Calculated properties

formula; system; method; remark; core-level Hf 4f7/2 binding energy (from the vacuum level of the adsorbate-free surface, calibrated to one measured line) [eV]
hydroxylated monoclinic HfO2(-111) surface (2.3 terminal OH/nm², 2.3 bridging OH/nm²); "surface Hf atom (bonded to 6 O, and to Cl of the adsorbate; 2.0 Å below the adsorbate-free surface's top heavy atom) beside reacted SiMe3Cl (split into C3H9Si (on O) and Cl (on Hf)), 0.76 nm⁻² coverage"; HSE06 ΔSCF on r2SCAN+rVV10 geometries; "its lab check passed, but had no case like this; its calibration, in a metal, may not carry over; other products may be lower; less sure for a transition metal in a compound"; 21.41